Calculated properties

PbMgSSe (space group P3m1) was studied in PBEsol (remark: doubtful), where its effective mass of electrons equals 0.42 m0. Within PBEsol, Al2 As1 Ga2 P3 (space group Amm2) (shear strain of +1.8% between the [001] and [010] directions) (remark: doubtful: the result may have an error that comes from the set-up or the analysis) is found to have an effective mass of electrons of 0.41 m0.